{"compound": "BaMgSnAs₂", "space_group": "Cc, #9", "system": "K at the Ba position, 1 in 6", "method": "PBEsol", "a-axis length [Å]": 4.529, "lattice constant b [Å]": 17.00, "unit-cell edge length c [Å]": 7.052, "⟨d_NN⟩ (dopant site, 11-fold coordination) [Å]": 3.583, "ΔV_atom/V_atom [%]": -0.809}